Calculated properties

r²SCAN+rVV10 on rev-vdW-DF2 geometries gives an ordered monolayer of the alkyne C10H18 (R-C≡CH → RCC* + ½ H2, R = octyl) on clean Co(0001) single-crystal surface (areal density 3.81 nm⁻², 1-molecule supercell) (remark: not checked against measurements; uncertain by about 0.2 μB) a change in the ferromagnetic slab's spin magnetic moment on monolayer formation of -0.4 μB per molecule.